Task: estimate the r2SCAN+rVV10 result for monoclinic (P21/c) Hf0.75Zr0.25O2 with uncompensated vacancies on 6.25% of the O sites (stress-free, one quasi-random Hf24Zr8O60 cell) (remark: not checked against measurements).
Answer: total energy difference with respect to the polar Pca2_1 polymorph -26.9 meV per formula unit

Task: estimate the HSE06-D3(BJ)//r2SCAN+rVV10 result for the etch step (*C)SiH3 + *Si-H → *C-*Si + SiH4(g), where the two that stay were already bonded before the step (SiH4 leaving, with a neighbour's H; once the site has reacted with 2 H2) on 4H-SiC(0001) slab whose top-layer Si atoms are each capped with a single H (supercell cross-section 0.98 nm²) (remark: may include the relief of strain in an etched pit; on the hexagonally stacked one of this polytype's two terraces).
Answer: calculated HOMO–LUMO gap of the thin slab after the step (including surface states, any gaseous product removed) 2.72 eV, highest occupied energy level of the slab relative to vacuum after the reaction step and removal of any gaseous product -5.92 eV and lowest unoccupied orbital energy ε_LUMO of the slab relative to E_vac (post-step, any volatile product removed) -3.20 eV

Task: estimate the LAK on r2SCAN geometries result for an In atom (neighbours O at 2.13, 2.15, 2.16, 2.20 and 2.22 Å; H at 1.88 Å; nearest metal Ga at 3.08 Å; 1.88 Å from the defect) at an O vacancy holding two H (charge +2; as one H on metal and a hydroxyl; the missing O was bonded to 2 In and 1 Ga; nearest metals In at 2.0 Å, In at 2.1 Å, Ga at 2.8 Å, Ga at 3.0 Å and Ga at 3.4 Å) in amorphous In-Ga-Zn oxide (In:Ga:Zn = 3:2:1) (remark: such values missed their lab check, which had only other elements; a learned potential made the glass; the sign means little, as η is near 1).
Answer: C_Q(¹¹⁵In) 113 MHz and quadrupole asymmetry parameter η 0.92

Q: What does binary-encounter-Bethe (BEB) theory on G0W0 levels//ωB97X-D3(BJ) give for gaseous Pd(PF3)2 (name: bis(trifluorophosphine)palladium) (remark: not checked against measurements)?
A: The Maxwellian EII rate coefficient at kT_e = 2 eV is 4.5e-16 m³/s, the Maxwellian EII rate coefficient at kT_e = 3 eV is 3.2e-15 m³/s, the Maxwellian EII rate coefficient at kT_e = 5 eV is 2e-14 m³/s and the Maxwellian EII rate coefficient at kT_e = 10 eV is 1.1e-13 m³/s.

Task: estimate the rev-vdW-DF2 result for an ordered monolayer of the thiol C4H10S (R-SH → RS* + ½ H2, R = butyl) on clean titanium (0001) surface (4.49 molecules per square nanometre, with 1 in the computational cell) (remark: this kind of calculation missed its lab check; r2SCAN+rVV10's magnetism here may be an artefact; without spin, though the layer may be magnetic).
Answer: SAM thickness (uncoated surface's top atom to molecules' top atom, H atoms excluded) 6.1 Å

Q: What does RPBE ΔSCF on r2SCAN+rVV10 geometries give for a Hf atom (bonded to 4 O, and to 2 Cu of the surface) of intact adsorbed Hf(OtBu)4 on bare Cu(111) surface (surface concentration Γ = 0.67 nm⁻²) (remark: not checked against measurements; less sure for a transition metal in a compound)?
A: The core-level Hf 4f7/2 binding-energy shift (relative to Hf bonded to 4 O in gaseous Hf(OtBu)4, after adding the adsorbate-free surface's work function) is -0.34 eV.

Task: estimate the DFT (PBEsol) result for a perfect crystal of hcp Ru (T = 0 K, pulled ⊥ (101̄1), fixed transverse lattice, no shear, minimal cell (no slip possible), σ > 0 in tension).
Answer: tensile stress at 0% strain 0.0 GPa, tensile stress at 3% strain 16.8 GPa, tensile stress at 6% strain 29.5 GPa, tensile stress at 9% strain 38.6 GPa, tensile stress at 12% strain 44.8 GPa and tensile stress at 15% strain 48.5 GPa

Task: estimate the DFT-LDA result for wurtzite ZnO with Sn on 2.08% of the cation sites and compensating vacancies on 2.08% of the cation sites (stress-free, one quasi-random Zn46SnO48 cell, lowest unconstrained path found for polarization reversal in 48 formula units) (remark: not checked against measurements).
Answer: switching barrier Eb 55.8 meV per formula unit

Q: What does r2SCAN meta-GGA give for Al substituting for La next to an O vacancy defect in hexagonal La₂O₃ (P3̄m1, #164) (charge 0, at a 4-fold site of O, C1 but nearly Cs symmetry, local vibrational mode: the 2nd highest of 2) (remark: its lab check passed, but had no case like this; may lie within the host's longitudinal optical band)?
A: The ¹⁶O → ¹⁸O isotope shift of the harmonic frequency for an O atom 1.85 Å from the defect Al atom is -12.7 cm⁻¹.

Q: What does r2SCAN meta-GGA give for zinc-doped 3C-SiC (F-43m) with [Zn_C] = 7.6×10²⁰ cm⁻³ (1.56% of that sublattice) (neutral dopants arranged periodically, fixed undoped r2SCAN cell, without spin-orbit interaction) (remark: not checked against measurements)?
A: The projection of the CBM state onto Zn is 1.8 % and the spin splitting at the bottom of the conduction band (E_minority − E_majority) is 0.017 eV.

Q: What does DD-PBE0 on HSE06 geometries give for La substituting for Hf next to an interstitial Li atom in monoclinic HfO₂ (charge +1, spin 1/2, about C1 symmetry, nucleus: O with 1 Li at 2.02 Å, 2 Hf at 2.03 to 2.11 Å, 1 O at 2.13 Å and 1 La at 2.45 Å, 2.13 Å from the atom with the most spin)?
A: The a_iso(¹⁷O) is -54.1 MHz, the ¹⁷O dipolar hyperfine coupling T (A∥ = a_iso + 2T) is -61.4 MHz, the electric quadrupole interaction constant eQV_zz/h of O-17 is -5.47 MHz and the net spin within the atom's Voronoi cell is 0.366 electrons.

Task: estimate the PBEsol ΔSCF on r2SCAN geometries result for Ca substituting for Ga next to Ge substituting for Ga in β-Ga₂O₃ (C2/m, #12) (charge 0, on the Ga site with 6 O at 1.94 to 2.07 Å and the Ga site with 4 O at 1.84 to 1.87 Å, atom: Ge with 4 O at 1.73 to 1.78 Å, part of the defect) (remark: such values missed their lab check).
Answer: Ge 2p XPS chemical shift vs. Ge on the Ga site (q = +1) -0.41 eV

Q: What does HSE06 hybrid DFT give for oxygen vacancy near the a-HfO₂/a-Al₂O₃ interface (1.9 Å deep in the a-HfO₂ layer measured from interface 1, bonded to 3 Hf) (remark: one site in one model; a metastable level; the glass itself may hold the carrier; the defect moves or rebonds away from this site; a lower structure may be missing; this method missed its lab check; includes rebonding)?
A: The E − EV of amorphous HfO₂ for the vertical +1 → +2 transition is 2.08 eV and the ΔQ (+2/+1) is 19.1 amu^½ Å.

Q: What does r2SCAN on HSE06 geometries give for a Sn-vacancy complex in cubic diamond (C) (charge 0, spin 1, about D3d symmetry, nucleus: C with 4 C at 1.51 to 1.55 Å, 1.51 Å from the atom with the most spin, mean of 6 alike) (remark: in a test radical the isotropic part was over 25% off the all-electron value)?
A: The isotropic ¹³C hyperfine coupling constant is -4.87 MHz and the b(¹³C) (where A∥ = a + 2b) is 0.44 MHz.

Q: What does HSE06 + transition-state theory with a kT/h prefactor give for an O vacancy near the interface of SiO₂ on Si₀.₅Ge₀.₅(001) strained to Si (0.9 Å into the Si0.5Ge0.5 from interface 1, total charge 0, reaction: Si-Si + HCl → Si-Cl + H-Si) (remark: one path at one site in one model; not checked against measurements)?
A: The log10 of the forward rate constant (s⁻¹) from the ZPE-corrected barrier at 125 °C is 6.1, the log10 of the forward rate constant (s⁻¹) from the ZPE-corrected barrier at 400 °C is 9.1, the log10(k_reverse [s⁻¹]) at 125 °C, incl. ZPE is -10.4 and the log10(k_reverse [s⁻¹]) at 400 °C, incl. ZPE is -0.6.

Task: estimate the PBEsol with a finer k-mesh on r2SCAN+rVV10 geometries result for a shorted capacitor of tetragonal (P4mm) PbZr0.5Ti0.5O3 (001) between TiC(001) electrodes (16 cation planes thick, ending in (Zr,Ti)O2 below and PbO above, ordered alloy, rock-salt TiC strained to fit the film, abrupt single-domain model, at the bottom electrode) (remark: the same calculation in r2SCAN+rVV10 missed its lab check; the electrode is strained by up to 7.7%; carriers spilled into the film in r2SCAN+rVV10, so barriers and fields reflect a pinned band edge, not the interface; includes any change in the interface's bonding).
Answer: Φn(P away from electrode) − Φn(P toward electrode) 0.92 eV

Q: What does HSE06 ΔSCF give for a Si atom (bonded to 1 H at 1.49 Å and 4 O at 1.67 to 1.75 Å; bonded to the added H; 3.5 Å into the amorphous SiO2 from the interface) at interstitial H (charge -1; 3.5 Å into the amorphous SiO2 from the interface) in a stack of nitrided SiO₂ on the (112̄0) face of 4H-SiC (remark: atoms' shifts narrowly missed their lab check; one small model of the interface; the frozen core made Si's shifts 12% too large in test molecules)?
A: The Si 2p chemical shift relative to the same atom in the absence of the defect is -2.29 eV.

Q: What does r2SCAN on HSE06 geometries give for Ca substituting for Al next to Mg substituting for Al in wurtzite AlN (P6₃mc, #186) (charge -1, spin 1/2, about Cs symmetry, nucleus: Al with 4 N at 1.86 to 1.89 Å, 1.86 Å from the atom with the most spin, mean of 2 alike)?
A: The quadrupole coupling constant CQ(²⁷Al) is -3.86 MHz and the net spin within the atom's Voronoi cell is -0.004 electrons.

Q: What does r2SCAN with half a core hole give for an O atom (neighbours Ga at 1.83 Å (which has 5 O), Ga at 1.83 Å (5 O), Ga at 2.04 Å (5 O)) in amorphous ternary oxide containing indium and gallium in a mole ratio of 1 to 5 (pristine, quenched model 3, 1 eV broadening, energies calibrated against the measured ZnO peak) (remark: such values missed their lab check; a learned potential made the glass)?
A: The oxygen K-edge photoabsorption onset (defined by σ reaching 0.25 Mb) is 532.80 eV, the normalized first moment of the O K-edge XAS spectrum over 528–548 eV is 539.41 eV, the O K-edge XAS peak position (1st of 3 peaks) is 535.4 eV, the O K-edge NEXAFS peak energy (2nd peak out of 3) is 540.6 eV and the hν at O K-edge XAS peak 3 of 3 is 544.4 eV.

Task: estimate the RPBE//rev-vdW-DF2 result for the Co(CO)_ads → Co_ads + CO_ads step on the Si-terminated CoSi₂(111) surface (remark: the barrier may be too low, as DFT didn't follow the whole path).
Answer: activation energy from the adsorbed reactant 1.61 eV

Q: What does PBEsol ΔSCF on r2SCAN+rVV10 geometries give for a C atom (in C8H13Pt; bonded to H, 2 C and Pt; one of 2 alike) of reacted Pt(MeCp)Me3 (split into C8H13Pt (on Ga and N) and CH3 (on Ga)) on bare GaN(10-10) (coverage 1.01 per nm²) (remark: not checked against measurements; other products may be lower)?
A: The core-level C 1s binding-energy shift (relative to C bonded to H, 2 C and Pt in gaseous Pt(MeCp)Me3, a mean over 4 such atoms) is -0.43 eV.

Task: estimate the HSE06 on r2SCAN geometries result for an O atom (bonded to 1 In and 2 Ga at 1.86 to 2.12 Å) in amorphous In-Ga-Zn-O (In:Ga:Zn = 2:3:1) (quenched sample no. 8, free of defects) (remark: such values missed their lab check; a learned potential made the glass).
Answer: ¹⁷O quadrupolar coupling constant C_Q 6.04 MHz

Task: estimate the optB88-vdW//rev-vdW-DF2 result for the dissociation of adsorbed NH₂N into adsorbed NHN and H on Pt(111) (remark: not checked against measurements).
Answer: surface reaction energy ΔE, each adsorbate in its own cell 0.08 eV

Q: What does rev-vdW-DF2 give for the band of the bend of OH bonded to Si (mixed with the torsion of OH bonded to Si; the lower in wavenumber of 2 such; one mode per cell) at the reacting site after the step O-HfI3* + NH3 → O-HfI2(NH2)* + HI (earlier: HfI4 binds at O-H and loses I as HI) on α-cristobalite SiO₂(101) with a single-silanol density of 4.9 nm⁻² (supercell cross-section 1.6 nm²) (remark: not checked against measurements; the product may have lower forms)?
A: The integrated IR absorption intensity per cell, polarised along the surface normal is 82 km/mol.

Q: What does LDA on r2SCAN+rVV10 geometries give for an isolated slab with 6 metal-atom layers built from bulk P42/nmc ZrO₂ in the (101) orientation (both faces clean, 1 O vacancy and 2 substitutional Sc (Zr site, mid-film) per 45 Å² cell, (hkl) in the 3.6 × 3.6 × 5.2 Å setting) (remark: not checked against measurements; the doped film is only metastable; includes a rearrangement of a face)?
A: The solution energy of scandium for host + bixbyite Sc₂O₃ → Sc-doped host + monoclinic ZrO₂ is 0.555 eV per Sc and the magnitude of the dopant-induced change in the vacuum potential step across the slab is 0.33 eV.

Q: What does r2SCAN meta-GGA give for an In atom (bonded to 5 O and 1 H; to 6 O without the defect; 2.06 Å from the defect) at an O vacancy holding two H (charge 0; as two H on metals; the missing O was bonded to 2 In and 1 Ga; nearest metals Ga at 1.7 Å, In at 2.2 Å, In at 2.2 Å, In at 3.6 Å and Ga at 3.7 Å) in amorphous In-Ga oxide (In:Ga = 1:1) (remark: not checked against measurements; a learned potential made the glass; with the core hole its sign may differ)?
A: The initial-state chemical shift of the In 1s binding energy from its mean in the defect-free film is 0.58 eV and the In 1s binding energy shift in the initial-state approximation, relative to the same atom without the defect is 0.43 eV.

Task: estimate the HSE06 + transition-state theory with a kT/h prefactor result for a near-interface Si dangling-bond defect backed by one Si and two O in SiO₂ on Si(110) (1.4 Å into the amorphous SiO2 from interface 1, total charge 0, reaction: Si-H + HCl → Si-Cl + H2) (remark: one path at one site in one model; the products have a lower arrangement; not checked against measurements).
Answer: log10(k_reverse [s⁻¹]) at 125 °C, incl. ZPE -7.2 and log10(k_reverse [s⁻¹]) at 400 °C, incl. ZPE 1.3

Task: estimate the r2SCAN+rVV10 + harmonic transition-state theory on rescaled r2SCAN geometries and vibrations result for Oᵢ migration in Ti₂AlN (P6₃/mmc, #194) (easiest diffusion direction, lying in (001)) (remark: not checked against measurements; one saddle of the network is mostly a move of host atoms, with an assumed prefactor).
Answer: log₁₀[D(100 °C)/(m² s⁻¹)] -28.9, log₁₀[D(400 °C)/(m² s⁻¹)] -18.6, log₁₀[D(800 °C)/(m² s⁻¹)] -13.8, effective activation energy of diffusivity, −kB d(ln D)/d(1/T), at 400 °C 1.72 eV and log10 of the diffusion pre-exponential factor D0 (m²/s) at 400 °C -5.8

Task: estimate the PBEsol on rescaled r2SCAN geometries result for Ar trapped at a vacancy of Ni in Ni3Si (Pm-3m) (remark: not checked against measurements; the lowest interstitial has a host atom off its site, which may take a high barrier to reach; in the undisturbed crystal it would dissolve less, bind to vacancies more strongly and perhaps move faster; the small cell strains the interstitial, raising its energy).
Answer: log10 of the vacancy concentration per host atom required to trap 50% of the Ar at 100 °C -64.3, log10 of the vacancy concentration per host atom required to trap 50% of the Ar at 400 °C -35.3 and log10 of the vacancy concentration per host atom required to trap 50% of the Ar at 800 °C -21.9

Q: What does TASK give for V_Ga near the Al₂O₃/In₀.₅Ga₀.₅As(001) interface with As termination (5.4 Å into the In₀.₅Ga₀.₅As from interface 1, the upper As-terminated (001) face of In₀.₅Ga₀.₅As against Al₂O₃, site bonded to 4 As) (remark: one site in one model; a metastable level in HSE06; the defect moves or rebonds away from this site; not converged with the cell's size; the same calculation in HSE06 missed its lab check)?
A: The (+1/0) charge transition level above the VBM of In₀.₅Ga₀.₅As is 0.80 eV and the (0/-1) charge transition level above the VBM of In₀.₅Ga₀.₅As is 0.23 eV.

Task: estimate the TASK on r2SCAN geometries result for MgZnO₂ (space group 26, Pmc2₁) with an Sn concentration of 6.6×10²⁰ cm⁻³ on Zn sites (3.12% of them) (ordered alloy supercell, periodic charge-neutral doping, pristine r2SCAN lattice constants, SOC not included) (remark: not checked against measurements).
Answer: relative conduction band velocity at EF assuming one electron per dopant (doped over undoped, with the dopant-array band-folding correction) 0.93, Bloch spectral weight of the unfolded CB where EF would lie if each dopant donated one electron 85 %, Sn character of the CB (at EF for 1 e⁻ per dopant) 2.7 % and host CB weight on the substitution site before doping (at EF for one electron per dopant) 1.1 %

Task: estimate the ωB97M-V/SMD//B3LYP-D4 with no outer waters result for the aqueous conversion of [Sc(SO4)2(H2O)4]⁻ (pentagonal bipyramidal, singlet, ligand bound by 3 sulfuryl O) to [Sc(SO4)2(H2O)3]⁻ (pentagonal bipyramidal, singlet, ligand bound by 4 sulfuryl O) (balanced by liquid water; ligand, in any protonation state: sulfate) (remark: not checked against measurements).
Answer: standard ΔG at 25 °C -8.8 kJ mol⁻¹